compound	space group	case	theory	remark	result
Ba2Pd4CuSn3	P-4m2	Sr substituting for Ba, 1 in 8	GAM	-	electronic DOS in a window of about ±0.4 eV centered on the Fermi energy 0.579 states/eV per atom
Ta2IrRu5Si4	I4/mmm	-	PBEsol	-	electronic DOS in a window of about ±0.4 eV centered on the Fermi energy 0.506 states/eV per atom; Voigt–Reuss–Hill shear modulus 112.4 GPa; modulus of elasticity (Hill average) 297.1 GPa; TaRu3Si2–TaIr3Si2 mixing energy (P4/mmm endmembers as reference) -4.904 meV atom⁻¹; VRH Poisson's ratio 0.322; isotropic aggregate VP 5.952 km/s
Eu2MgSi2O7	P-421m	La substituting for Eu, 1 in 8	HSE06	-	electronic DOS in a window of about ±0.4 eV centered on the Fermi energy 0.018 states/eV per atom; total spin magnetic moment of the cell 50 μB; maximum atom-resolved spin moment 6.894 μB
Hf2IrNi3Si4	P-4m2	-	PBEsol	-	electronic DOS in a window of about ±0.4 eV centered on the Fermi energy 0.348 states/eV per atom
Ni2In3	P-3m1	Cu_Ni, 1-in-12 replacement	r²SCAN	-	electronic DOS in a window of about ±0.4 eV centered on the Fermi energy 0.317 states/eV per atom
NbMo3Se4Te4	P3m1	Cr substituting for Mo (next to 6 Se), 1 in 9	rVV10	-	electronic DOS in a window of about ±0.4 eV centered on the Fermi energy 0.392 states/eV per atom; maximum atom-resolved spin moment 1.290 μB
TaNiTe2	Pmna	-	PBEsol	-	electronic DOS in a window of about ±0.4 eV centered on the Fermi energy 0.459 states/eV per atom
HfIrRhNi	Pmmm	neutral Rh-on-Ni antisite, 32-atom cell	HSE06	-	electronic DOS in a window of about ±0.4 eV centered on the Fermi energy 0.536 states/eV per atom
Sc2Rh4Pt2B	I4/mmm	-	r²SCAN+SOC	-	electronic DOS in a window of about ±0.4 eV centered on the Fermi energy 0.624 states/eV per atom
SrNb7O9	P4/mmm	neutral Nb vacancy (site 2 of 3), 34-atom cell	optB88-vdW	-	electronic DOS in a window of about ±0.4 eV centered on the Fermi energy 0.250 states/eV per atom
Zr3Ti4NiSi8	Pm	neutral Ni interstitial, 32-atom cell	r²SCAN	doubtful: the average over energy may be far from the value at the Fermi level itself, and can even change the other way	electronic DOS in a window of about ±0.4 eV centered on the Fermi energy 0.417 states/eV per atom
Hf2CN	I41/amd	-	r²SCAN+D3(BJ)	-	electronic DOS in a window of about ±0.4 eV centered on the Fermi energy 0.207 states/eV per atom
LiFePb2O6	R3	-	r²SCAN	-	electronic DOS in a window of about ±0.4 eV centered on the Fermi energy 0.245 states/eV per atom; spin polarisation near the Fermi level -62.58 %; maximum atom-resolved spin moment 1.371 μB
MgTiTa	P4/nmm	Al_Mg, with 5.56% aluminum	PBEsol	-	electronic DOS in a window of about ±0.4 eV centered on the Fermi energy 0.986 states/eV per atom
Zr2Ti3Ni2	C2/m	Au_Ni, 1-in-8 replacement	HSE06	-	electronic DOS in a window of about ±0.4 eV centered on the Fermi energy 0.676 states/eV per atom
Sb8Te3	R-3m	Nb_Sb (site 2 of 4), with 12.5% niobium	mBEEF	-	electronic DOS in a window of about ±0.4 eV centered on the Fermi energy 0.501 states/eV per atom
Hf3AlC	Cmcm	-	BEEF-vdW	-	electronic DOS in a window of about ±0.4 eV centered on the Fermi energy 0.561 states/eV per atom
CrPt2Al	P4/mmm	neutral V_Cr, 32-site supercell	PBEsol	-	electronic DOS in a window of about ±0.4 eV centered on the Fermi energy 0.605 states/eV per atom; spin polarisation near the Fermi level 38.19 %; total spin magnetic moment of the cell 24.66 μB; maximum atom-resolved spin moment 3.135 μB
Ti2Pd3	Cmcm	(010) facet, 7.0 Å slab	HSE06	-	electronic DOS in a window of about ±0.4 eV centered on the Fermi energy 0.620 states/eV per atom
Hf4TaSe10	C2/m	neutral Cu_i, 30-site supercell	r²SCAN+D3(BJ)	doubtful: the cells may differ in a second way, such as a distortion that only some of them made, so their differences needn't come from the stated change	electronic DOS in a window of about ±0.4 eV centered on the Fermi energy 0.209 states/eV per atom
fluorite-type PtSn2	-	-	r²SCAN+rVV10	-	electronic DOS in a window of about ±0.4 eV centered on the Fermi energy 0.325 states/eV per atom
Ti2InN MAX phase	-	H_N, 1-in-8 replacement	PBEsol	-	electronic DOS in a window of about ±0.4 eV centered on the Fermi energy 0.579 states/eV per atom
Pd3Al	I4/mcm	neutral Al vacancy, 32-atom cell	r²SCAN	-	electronic DOS in a window of about ±0.4 eV centered on the Fermi energy 0.606 states/eV per atom
Ca6Ta6W2N15Cl	R3m	-	HISS	-	electronic DOS in a window of about ±0.4 eV centered on the Fermi energy 0.292 states/eV per atom
Mg3Y3AgZn2	P31m	neutral Zn_Y, 27-site supercell	HSE12	-	electronic DOS in a window of about ±0.4 eV centered on the Fermi energy 0.526 states/eV per atom
ZrCo3B2	R-3m	Hf_Zr (site 1 of 2), 1-in-6 replacement	MS0	-	electronic DOS in a window of about ±0.4 eV centered on the Fermi energy 0.470 states/eV per atom
Mg3PdAl3Ge2	P-62m	As_Ge, with 25% arsenic	HSE06	-	electronic DOS in a window of about ±0.4 eV centered on the Fermi energy 0.141 states/eV per atom
ZrSn3S7Te	P3m1	-	HSEsol	-	electronic DOS in a window of about ±0.4 eV centered on the Fermi energy 0.143 states/eV per atom
La2Pt4Ga3Si	C222	-	r²SCAN	-	electronic DOS in a window of about ±0.4 eV centered on the Fermi energy 0.489 states/eV per atom
ZrNiCuAl	P-3m1	Cd_Al (next to 6 Ni), 1-in-8 replacement	PBEsol	-	electronic DOS in a window of about ±0.4 eV centered on the Fermi energy 0.577 states/eV per atom
RhNi2Zn3	P4/mmm	Au_Ni, 1-in-8 replacement	HSE06	-	electronic DOS in a window of about ±0.4 eV centered on the Fermi energy 0.245 states/eV per atom
TiIrRhIn	I-4m2	Mg_In, 1-in-8 replacement	r²SCAN+SOC	-	electronic DOS in a window of about ±0.4 eV centered on the Fermi energy 0.310 states/eV per atom